Crystal, Space group, Case, Method, Remark, Ionisation energy [eV]
(101) GaAuSe2 surface, "I-42m, #121", 10.3 Å thick film, r2SCAN meta-GGA, -, 6.08
PtSnO4, -, "neutral missing O atom (next to 1 Pt and 2 Sn) in a sheet, periodic cell with 36 atoms", DFT (PBEsol), doubtful, 7.01
(101) AgLaF4 surface, "P4/mmm, #123", 6.6 Å thick film, DFT (PBEsol), -, 6.09
(001) FeCa3N3 surface, "Cmcm, #63", 9.9 Å thick film, r2SCAN meta-GGA, -, 3.01
SnW2S4Se2, -, 2D sheet, PBE0@PBE, doubtful, 6.37
ordered Hf0.8Zr0.2S2, "C2/m, #12", "2D sheet, 2 ML", DFT-LDA, -, 6.53
ordered MoS0.5Se0.5Te, -, "Bi dopant on a Se site in a sheet, 1 out of 6", HSE12, doubtful, 5.70
HfSSe, "C2/m, #12", "2D sheet, 2 ML", HISS, -, 6.77
(010) Sn5S6 surface, "C2/m, #12", 11.2 Å thick film, r2SCAN meta-GGA, -, 5.08
NaTl2CrCl6, P-3m1, "(11-20) surface, 6.9 Å film", HISS, -, 8.13
InGaSTe, -, "neutral Te-on-S antisite in a sheet, 36-atom cell", HSE06 hybrid DFT, doubtful, 6.41
(11-20) ordered PbSe0.4Te0.6 surface, "R-3m, #166", 8.9 Å thick film, DFT (PBEsol), -, 4.74
alpha-V2O5, Pmmn, "(100) surface, 8.8 Å film", HSEsol, -, 8.34
NaScS2, R-3m, "(11-20) surface, 5.6 Å film", DFT-LDA, -, 4.97
YHBrI, P63mc, "sheet, 2 layers", r²SCAN+D3(BJ), doubtful, 6.17
InNa4Br5, -, "(100) thin film, ~14 Å thick ({310} of the parent cubic lattice)", DFT (PBEsol), -, 4.10